GGA-PBEsol run on TiTaSi (space group P31m), neutral Ta-on-Ti antisite, 27-atom cell finished: DOS within ~0.4 eV of E_F = 0.804 states/eV per atom
r²SCAN+D3(BJ) run on Nb2MoVS8 (space group P-6m2), Br_S (site 2 of 4), 1 out of 24 finished: substitutional energy = 0.98 eV
HSE run on YAu2In (10-10) (space group P6_3/mmc), 12.2 Å thick film (remark: doubtful) finished: DOS within ~0.2 eV of E_F = 0.423 states/eV per atom
GGA-PBEsol run on Ru2CoNi3 (space group P3m1) finished: lowest q = 0 optical phonon frequency ν_opt (minus sign if imaginary) = 80.24 cm-1
r²SCAN run on Hf2RuAl3 (10-10) (space group P6_3/mmc), 4.5 Å thick film finished: surface formation energy = 1.89 J m⁻²
r²SCAN+SOC run on AgCu6 (space group I4/mmm), Pt_Ag, 1 out of 5 finished: DOS within ~0.4 eV of E_F = 0.279 states/eV per atom
MACE-MPA-0 (machine-learned potential) run on MnFe2Co3 (space group P4/mmm) finished: shear modulus (VRH average) = 101.6 GPa, E_VRH = 261.3 GPa, second-order elastic constant C11 = 292.4 GPa, second-order elastic constant C12 = 156.7 GPa, second-order elastic constant C13 = 162.8 GPa, second-order elastic constant C33 = 279.6 GPa
PBEsol+DMFT run on MnPtGe (11-20) (space group P-6m2), 4.2 Å thick film finished: largest persistent d-electron local moment in the paramagnet = 3.857 μ_B, maximum short-time (τ = 0) d-shell moment = 3.960 μ_B